According to DFT-LDA, VMoS₂Se₂ [P3m1, no. 156] has an electronic density of states near the Fermi level (within about 0.4 eV) of 0.359 states/eV per atom, a spin polarisation near the Fermi level of -12.04 % and a largest single-site spin moment (m_max) of 0.606 Bohr magnetons.